Calculated properties

formula & symmetry & case & theory & remark & result \\
\hline
SrNdAlGeO6 & R3 & - & DFT-HSE06 & 4f levels left out & theoretical least direct gap 5.58 eV; theoretical band gap with spin-orbit coupling 5.54 eV \\
As3CuLi2MgNi2 & Amm2 & (102)-oriented surface, no spin & DFT-r2SCAN & - & surface energy 0.88 J/m² \\
Bi2Na7Nb5O21 & R3 & (02-21)-oriented surface & DFT-r2SCAN & - & surface energy 1.09 J/m² \\
LiMg4RhF12 & I41md & (100) surface & DFT-r2SCAN & - & adsorption energy of CO by the try's functional -2.62 eV; length of the adsorbed CO's bond 1.126 Å \\
GeSSc2 & R-3m & - & DFT-r2SCAN & - & bulk modulus 86 GPa \\
Ag2CuPS4 & I-42m & - & DFT-HSE06 & - & energy of formation -0.28 eV per atom \\
K2Mg6NaO12RbSn2 & C2/m & (110)-oriented surface & r²SCAN+rVV10 & a learned potential puts a cut that couldn't be used 0.76 J/m² lower & semilocal electron affinity 0.90 eV; semilocal ionisation energy 4.57 eV \\
AlBa6In5K6P12 & P2/c & - & r²SCAN+rVV10 & - & density 3.76 g/cm³; energy above competing phases 26 meV/atom; cohesive energy 3.44 eV/atom \\
NaGdAg8Cd2Sn4Se8S8 & C2 & (11-2) surface & r²SCAN+rVV10 & may be polar & surface energy 0.53 J/m² \\
Ca3O4Zr4 & P-3m1 & - & DFT-r2SCAN & - & energy of formation -2.24 eV per atom \\
cubic spinel cadmium chromite & - & (311)-oriented surface & DFT-r2SCAN & - & ionization potential 4.21 eV \\
S4SiZn2 & C2221 & - & HSEsol & - & volume 20.4 Å³ per atom \\
AsGeInSi & Cc & - & DFT-r2SCAN & - & electronic permittivity by r2SCAN 14.88 \\
MnCoSi4 & P4/mmm & - & DFT-r2SCAN & - & net moment 0.00 μB per atom \\
SrNd2Co2Si3O12 & I41/acd & - & r²SCAN+U & - & volume 11.9 Å³ per atom \\
lanthanum yttrium sulfide & Ibca & (101)-oriented surface & DFT-r2SCAN & - & surface energy 0.65 J/m² \\
Ag3SbSe4 & I-42m & - & r²SCAN+rVV10 & - & volume 27.1 Å³ per atom \\
TlBaCaY(C2O4)4·8H2O & I-4 & - & derived from HSE06, and from the study of self-trapping (r²SCAN+rVV10, with the carrier's self-interaction removed), with any spin-orbit correction & - & theoretical band gap, with any spin-orbit shift, less the depth of the self-trapped hole's level 1.82 eV \\
Al6Ga4Li3Mg3N15Sr4 & P1 & - & DFT-r2SCAN & - & energy of formation -1.03 eV per atom \\
CaCu3O12Pt4 & Im-3 & - & r²SCAN+U & the magnetic order is undecided & net moment 0.15 μB per atom \\
GeN3Sr3 & R-3 & (01-12)-oriented surface & DFT-r2SCAN & - & surface energy 0.75 J/m² \\
Al4CuGa3N24TaV5Zn10 & P1 & Li-for-Zn substitution & r²SCAN, against HSE06's band edges & - & defect's acceptor level, above the valence-band top 0.31 eV; defect's deepest level, from the nearer band edge 0.31 eV; peak energy of the acceptor's emission 1.63 eV; defect's classical barrier to capture 3.57 eV \\
BCTa & Cmcm & - & DFT-r2SCAN & - & net moment 0.00 μB per atom \\
GeO3Ti & R-3 & - & r²SCAN+U & - & net moment 0.00 μB per atom \\
In3O7Ta & C2221 & - & DFT-HSE06 & - & theoretical least direct gap 2.79 eV; theoretical band gap with spin-orbit coupling 2.73 eV \\
F5O7RbW3 & C2/m & (100)-oriented surface & HSE06, as a correction to r²SCAN+rVV10 & - & ionisation energy by HSE06 9.81 eV; electron affinity by HSE06 6.39 eV \\
Ir2OsW & Cmcm & - & DFT-r2SCAN & - & net moment 0.00 μB per atom \\
BaIr2Zn3 & P6/mmm & - & DFT-r2SCAN & - & net moment 0.00 μB per atom \\
BO4Pa & Pmma & (100)-oriented surface & r²SCAN+rVV10 & - & ionization potential 7.34 eV \\
TaMnAl5Si & P4/mmm & - & DFT-r2SCAN & - & shear modulus 81 GPa; Young's modulus 199 GPa \\
LiNb2S4 & Pnnm & - & r²SCAN+rVV10 & - & net moment 0.00 μB per atom \\
LiNiScSn & F-43m & - & DFT-r2SCAN & - & volume 15.5 Å³ per atom \\